Calculated properties

formula & space group & case & functional & remark & result & observed \\
\hline
La$_2$In$_2$Ge$_2$O & I4/mmm & - & DFT (r2SCAN) & - & c$_{33}$ 153.9 GPa; c$_{44}$ 24.47 GPa; Poisson's ratio (Voigt–Reuss–Hill average) 0.268; polycrystalline longitudinal sound velocity 4.109 km/s; transverse elastic wave velocity in the polycrystal 2.312 km/s; θ$_D$^el 266.4 K & - \\
Mg$_5$NiIn & P4/mmm & - & WC & - & calculated band-gap energy 0.00 eV & - \\
ScPt$_2$Au & P4/mmm & - & hybrid DFT (HSE06) & doubtful: it includes the strain energy of another functional's geometry & ΔE$_f$ -1.06 eV atom⁻¹ & - \\
ordered Cs$_{0.5}$K$_{1.5}$S & P$\bar{4}$m2 & - & vdW-DF-C09 & - & ΔE$_f$ -1.30 eV atom⁻¹ & - \\
NdS$_3$ & Cmcm & at 2 GPa & BEEF-vdW & - & calculated band-gap energy 0.00 eV & - \\
boron nitride (BN) & Fmm2 & +4.5% shear strain between [100] and [010] & N12-SX & - & calculated band-gap energy 4.74 eV & unstrained BN (hexagonal, P63/mmc): band gap 6.4 eV (approximate) \\
Ag$_2$CuIn$_2$ & C2/m & - & PET-OMat-S (machine-learned potential) & - & average volume per atom 18.9 Å3/atom & - \\
Ga$_7$NP$_6$ & I$\bar{4}$m2 & - & hybrid DFT (HSE06) & - & calculated E$_g$^dir 1.676 eV & - \\
MgPb$_2$SnS$_4$ & C2/m & - & DFT (PBEsol) & - & average volume per atom 23.2 Å3/atom & - \\
HfFe$_4$Cu & F$\bar{4}$3m & - & LAK & doubtful: it includes the strain energy of another functional's geometry & ΔE$_f$ 0.11 eV atom⁻¹ & - \\
triclinic KRb2Pb2Cl8 & P-1, #2 & - & DFT (PBEsol) & - & average volume per atom 40.8 Å3/atom & - \\
Ba$_3$IrO$_6$ & C2/m & - & vdW-DF-cx & - & magnetization M 0.29 μ_B/atom & - \\